{"compound": "theta-Al₂O₃", "space_group": "C2/m", "experimental value": "band gap 7.4 eV (θ)", "method": "r2SCAN+rVV10", "calculated VBM–CBM gap [eV]": 5.5}